DFT results

According to r²SCAN, the (11-22) surface of Sc5Pb3 [P63/mcm] has a vacuum work function of 3.8 eV. At the r²SCAN level, the (111) facet of MAB phase manganese aluminum boride shows a surface formation energy of 2.1 J/m2.